DFT results

Be3ZnSe4 (space group Amm2) by PBEsol => calculated VBM–CBM gap 2.27 eV
CaZnTeO5 (space group C2/c) by M06-SX => calculated VBM–CBM gap 4.38 eV